Task: estimate the r2SCAN result for W diffusion in bulk Ir (remark: this method missed its lab check).
Answer: Em(W_Ir–V_Ir) 3.29 eV